DFT results

r2SCAN run on Zr-Co-Cu-Al compound Zr₃Co₂CuAl₃ (space group P-62m, hexagonal) finished: interband ε2 (3 eV) = 16, interband ε2 (5 eV) = 9.8
r2SCAN run on ordered LaIn₀.₅Al₁.₅ (space group Fmmm, orthorhombic) finished: interband ε2 (0.5 eV) = 13, interband ε2 (0.75 eV) = 11, interband ε2 (1 eV) = 16, interband ε2 (1.25 eV) = 23, interband ε2 (1.5 eV) = 20, interband ε2 (2 eV) = 16
r2SCAN run on Sc₈As₃NS₃ (space group R-3m, rhombohedral) finished: interband ε2 (0.5 eV) = 40, interband ε2 (0.75 eV) = 15, interband ε2 (1 eV) = 16, interband ε2 (1.25 eV) = 12, interband ε2 (1.5 eV) = 8.4, interband ε2 (2 eV) = 6.8
r2SCAN run on Pd-Cu-Ag compound Pd₃Cu₂Ag₃ (space group Immm, orthorhombic) finished: interband ε2 (0.5 eV) = 27, interband ε2 (0.75 eV) = 31, interband ε2 (1 eV) = 35, interband ε2 (1.25 eV) = 23, interband ε2 (1.5 eV) = 19, interband ε2 (2 eV) = 14
r2SCAN run on Sr-Cu-Al compound SrCu₄Al₆ (space group P-6m2, hexagonal) finished: interband ε2 (0.5 eV) = 110, interband ε2 (0.75 eV) = 69, interband ε2 (1 eV) = 50, interband ε2 (1.25 eV) = 33, interband ε2 (1.5 eV) = 33, interband ε2 (2 eV) = 27
r2SCAN run on Sc-Ag-In compound Sc₂Ag₃In₃ (space group Pmmm, orthorhombic) finished: interband ε2 (0.5 eV) = 89, interband ε2 (0.75 eV) = 51, interband ε2 (1 eV) = 30, interband ε2 (1.25 eV) = 17, interband ε2 (1.5 eV) = 12, interband ε2 (2 eV) = 11
r2SCAN run on thorium tetraboride (space group P4/mbm, tetragonal) finished: interband ε2 (3 eV) = 9.6, interband ε2 (5 eV) = 10
r2SCAN run on Ba-Ca-Pd compound BaCa₃Pd (space group Pm-3m, cubic) finished: interband ε2 (3 eV) = 3.9, interband ε2 (5 eV) = 2.6
r2SCAN run on Hf-Mn-Pt compound HfMnPt₂ (space group P4/mmm, tetragonal) finished: interband ε2 (0.5 eV) = 27, interband ε2 (0.75 eV) = 36, interband ε2 (1 eV) = 54, interband ε2 (1.25 eV) = 34, interband ε2 (1.5 eV) = 27, interband ε2 (2 eV) = 23
r2SCAN run on Y-Sc-Pt-In compound Y₂ScPt₂In₃ (space group Amm2, orthorhombic) finished: interband ε2 (0.5 eV) = 47, interband ε2 (0.75 eV) = 35, interband ε2 (1 eV) = 48, interband ε2 (1.25 eV) = 37, interband ε2 (1.5 eV) = 28, interband ε2 (2 eV) = 18
r2SCAN run on Li₂NbO₃ (lithium niobium oxide) (space group Immm, orthorhombic) finished: interband ε2 (3 eV) = 0.02, interband ε2 (5 eV) = 5.1
r2SCAN run on Sr-Ni-Sn compound Sr₂NiSn₆ (space group P-3m1, trigonal) finished: interband ε2 (0.5 eV) = 86, interband ε2 (0.75 eV) = 55, interband ε2 (1 eV) = 40, interband ε2 (1.25 eV) = 35, interband ε2 (1.5 eV) = 29, interband ε2 (2 eV) = 20